Calculated properties

Calculations on MgZn2O3 (space group No. 156) (+2.4% equibiaxial strain in (0001)) with rigid-ion Morse (force field) yield a mean atomic volume of 11.8 Å³ per atom.
Calculations on ordered NbS0.5SeTe0.5 (space group No. 156) (same cell size and shape as Mo2SSe2Te) with LAK yield a D(E) averaged from about 0.2 eV below to about 0.2 eV above E_F of 1.213 states/eV per atom.